First-principles data

Crystal	System	Method	Remark	¹⁷O quadrupolar coupling constant C_Q [MHz]
amorphous InGaZnO4	O atom (bonded to 2 In, 1 Ga and 1 Zn at 2.00 to 2.29 Å), defect-free, quenched sample 2	r2SCAN with semicore states	such values missed their lab check; a learned potential made the glass	2.29